r2SCAN+rVV10 predicts that the band of the Ge-H stretch of GeH2 bonded to two Si (the lower in wavenumber of 2 such; one mode per cell) at the reacting site before the step Cl* + H* → HCl(g) (with one atom from each of two neighbouring top atoms that aren't dimerised (GeH-Cl and GeH-H); each site atom also has an outer H) on Si(001)-2×1 with all other surface sites capped by H (cell area 2.4 nm²) has a bond length averaged over the stretching bonds of 1.539 Å and a Cartesian force constant of the bonded pair projected onto the bond axis of 14.8 eV/Å². r2SCAN+rVV10 gives the band of the symmetric N-C stretch of CH3 bonded to N (mixed with the rock of CH3 bonded to N; one mode per cell) at the reacting site after the step O-H* + SiMe3(NMe2) → O-SiMe2(NMe2)* + CH4 on amorphous SiO<sub>2</sub> slab bearing 4.1 OH per square nanometer of surface (cell area 1.5 nm²) (remark: one small patch, and a learned potential made the glass; the product may have lower forms) a bond length averaged over the stretching bonds of 1.473 Å.